DFT results

LaFBrI (space group R3m), Cl substituting for I, 1 in 7 by DFT-LDA (remark: doubtful: it includes the strain energy of another functional's geometry) → substitution energy E_sub -0.84 eV